Calculated properties

Compound & System & Functional & Remark & Result \\
\hline
a-In–Ga–Zn–O with cation ratio In:Ga:Zn = 4:1:1 & O atom (of those within 4 Å) whose 1s level changes most at an O vacancy (charge +2) & r2SCAN with a full core hole & such values missed their lab check; a learned potential made the glass; some sites include a lasting rearrangement of the glass & mean change in the oxygen K-edge X-ray absorption onset energy of the same atom on introducing the defect (3 sites coordinated to 2 In and 1 Ga) -0.33 eV; shift of the onset of the O K-edge absorption (relative to the same atom without the defect, mean over the 3 sites where it's bonded to 2 In, 1 Ga and 1 Zn) -0.36 eV; shift of the onset of the O K-edge absorption (relative to the same atom without the defect, mean over the 3 sites where it's bonded to 3 In) -0.17 eV; shift in the centre of gravity of the O K-edge absorption with respect to the same atom in the absence of the defect, mean across 16 sites -0.07 eV; O K-edge XANES centroid shift vs. the same atom without the defect (min of 16 sites) -0.41 eV; maximum signed shift among 16 sites of the O K-edge NEXAFS centroid from that of the same atom in the defect-free cell 0.75 eV \\
a-In–Ga–Zn–O with cation ratio In:Ga:Zn = 5:1:6 & O atom (of a hydroxyl; neighbours Zn at 2.02 Å (which has 4 O), In at 2.13 Å (5 O), In at 2.52 Å (6 O); H at 1.014 Å; 1.01 Å from the defect) at interstitial H (charge +1; as a hydroxyl; nearest metals Zn at 2.5 Å, In at 2.5 Å, Ga at 2.6 Å, Zn at 2.7 Å and Zn at 3.0 Å) & r2SCAN with a full core hole & such values missed their lab check; a learned potential made the glass; includes a lasting rearrangement of the glass & O K-edge absorption onset shift relative to the same atom without the defect 1.91 eV; O K-edge XAS spectral centroid relative to that of the same atom in the absence of the defect 1.12 eV \\
In-Zn-O in the amorphous phase (In:Zn at. ratio 1:3) & O atom (neighbours Zn at 1.95 Å (which has 4 O), Zn at 2.01 Å (4 O), Zn at 2.01 Å (3 O), In at 2.08 Å (5 O); 2.77 Å from the defect) at an O vacancy (charge 0; the missing O was bonded to 1 In and 3 Zn; nearest metals Zn at 1.6 Å, Zn at 1.8 Å, In at 1.9 Å, Zn at 3.1 Å and Zn at 3.2 Å) & LAK with a full core hole on r2SCAN geometries & such values missed their lab check; a learned potential made the glass; it may ionize in a larger cell & O K-edge absorption onset shift relative to the same atom without the defect -0.07 eV; O K-edge XAS spectral centroid relative to that of the same atom in the absence of the defect 0.03 eV \\
amorphous InGaZnO4 & O atom (neighbours Ga at 1.86 Å (which has 4 O), Zn at 1.97 Å (3 O), In at 2.06 Å (5 O); 2.23 Å from the defect) at an O vacancy (charge 0; the missing O was bonded to 2 Ga and 1 Zn; nearest metals In at 2.1 Å, Zn at 2.1 Å, Ga at 2.2 Å, Ga at 2.9 Å and In at 3.2 Å) & LAK with a full core hole on r2SCAN geometries & such values missed their lab check; a learned potential made the glass & O K-edge absorption onset shift relative to the same atom without the defect 0.12 eV; O K-edge XAS spectral centroid relative to that of the same atom in the absence of the defect -0.29 eV \\
a-In–Ga–Zn–O with cation ratio In:Ga:Zn = 10:1:1 & O atom (of a hydroxyl; neighbours In at 2.10 Å (which has 6 O), In at 2.20 Å (6 O), In at 2.27 Å (6 O); H at 1.037 Å; 1.04 Å from the defect) at interstitial H (charge +1; as a hydroxyl; nearest metals In at 2.5 Å, In at 2.6 Å, In at 2.8 Å, In at 2.9 Å and In at 2.9 Å) & r2SCAN with a full core hole & such values missed their lab check; a learned potential made the glass; the structure isn't a minimum in HSE06; includes a lasting rearrangement of the glass & O K-edge absorption onset shift relative to the same atom without the defect 1.07 eV; O K-edge XAS spectral centroid relative to that of the same atom in the absence of the defect 0.84 eV \\
amorphous In-Ga-Zn oxide (In:Ga:Zn = 5:1:3) & O atom (of a hydroxyl; neighbours In at 2.09 Å (which has 6 O), In at 2.15 Å (6 O); H at 1.002 Å; 1.0 Å from the defect) at interstitial H (charge +1; as a hydroxyl; nearest metals In at 2.5 Å, In at 2.5 Å, In at 3.0 Å, In at 3.0 Å and In at 3.0 Å) & LAK with a full core hole on r2SCAN geometries & such values missed their lab check; a learned potential made the glass & O K-edge absorption onset shift relative to the same atom without the defect 1.80 eV; O K-edge XAS spectral centroid relative to that of the same atom in the absence of the defect 1.29 eV \\
a-In–Ga–Zn–O with cation ratio In:Ga:Zn = 1:1:2 & O atom (of a hydroxyl; neighbours Zn at 1.96 Å (which has 4 O), In at 2.13 Å (5 O); H at 0.979 Å; 0.98 Å from the defect) at interstitial H (charge +1; as a hydroxyl; nearest metals Zn at 2.3 Å, In at 2.5 Å, Zn at 2.6 Å, In at 2.7 Å and Zn at 3.2 Å) & r2SCAN with half a core hole & such values missed their lab check; a learned potential made the glass & O K-edge absorption onset shift relative to the same atom without the defect 2.22 eV; O K-edge XAS spectral centroid relative to that of the same atom in the absence of the defect 1.71 eV \\
a-In–Ga–Zn–O with cation ratio In:Ga:Zn = 4:2:3 & O atom (neighbours Ga at 1.93 Å (which has 4 O), Zn at 1.94 Å (3 O), Zn at 2.00 Å (4 O), Zn at 2.16 Å (4 O); 2.61 Å from the defect) at an O vacancy (charge +2; the missing O was bonded to 2 In and 2 Zn; nearest metals Zn at 2.3 Å, In at 2.5 Å, Zn at 2.6 Å, In at 3.1 Å and In at 3.3 Å) & r2SCAN with half a core hole & such values missed their lab check; a learned potential made the glass & O K-edge absorption onset shift relative to the same atom without the defect -0.26 eV; O K-edge XAS spectral centroid relative to that of the same atom in the absence of the defect -0.22 eV \\
In-Zn-O in the amorphous phase (In:Zn at. ratio 1:1) & O atom (of a hydroxyl; neighbours Zn at 2.04 Å (which has 4 O), Zn at 2.05 Å (4 O), In at 2.24 Å (6 O); H at 0.970 Å; 0.97 Å from the defect) at interstitial H (charge +1; as a hydroxyl; nearest metals Zn at 2.5 Å, Zn at 2.5 Å, In at 2.8 Å, In at 2.9 Å and In at 3.1 Å) & r2SCAN with half a core hole & such values missed their lab check; a learned potential made the glass & O K-edge absorption onset shift relative to the same atom without the defect 2.74 eV; O K-edge XAS spectral centroid relative to that of the same atom in the absence of the defect 1.71 eV \\
a-In–Ga–Zn–O with cation ratio In:Ga:Zn = 1:2:1 & O atom (of a hydroxyl; neighbours Zn at 1.94 Å (which has 4 O), Ga at 1.96 Å (5 O), Zn at 2.23 Å (5 O); H at 0.978 Å; 0.98 Å from the defect) at interstitial H (charge +1; as a hydroxyl; nearest metals Ga at 2.3 Å, Zn at 2.4 Å, Ga at 2.5 Å, Zn at 2.7 Å and Ga at 2.9 Å) & LAK with a full core hole on r2SCAN geometries & such values missed their lab check; a learned potential made the glass & O K-edge absorption onset shift relative to the same atom without the defect 2.10 eV; O K-edge XAS spectral centroid relative to that of the same atom in the absence of the defect 0.94 eV \\
amorphous In-Ga-Zn oxide (In:Ga:Zn = 1:3:2) & O atom (neighbours Ga at 1.91 Å (which has 5 O), Zn at 1.94 Å (4 O), Zn at 2.07 Å (4 O), Zn at 2.22 Å (4 O); 3.93 Å from the defect) at an O vacancy (charge 0; the missing O was bonded to 3 In and 1 Ga; nearest metals Ga at 1.7 Å, In at 2.2 Å, In at 2.5 Å, In at 2.6 Å and Zn at 3.1 Å) & r2SCAN with half a core hole & such values missed their lab check; a learned potential made the glass & O K-edge absorption onset shift relative to the same atom without the defect 0.22 eV; O K-edge XAS spectral centroid relative to that of the same atom in the absence of the defect -0.21 eV \\
amorphous In-Ga-Zn oxide (In:Ga:Zn = 2:1:2) & O atom (neighbours In at 2.13 Å (which has 5 O), In at 2.20 Å (6 O), In at 2.22 Å (5 O), In at 2.52 Å (6 O); 2.34 Å from the defect) at an O vacancy (charge +2; the missing O was bonded to 3 In and 1 Zn; nearest metals In at 2.1 Å, Zn at 2.1 Å, In at 2.3 Å, In at 2.7 Å and In at 3.3 Å) & r2SCAN with half a core hole & such values missed their lab check; a learned potential made the glass & O K-edge absorption onset shift relative to the same atom without the defect -0.14 eV; O K-edge XAS spectral centroid relative to that of the same atom in the absence of the defect 0.16 eV \\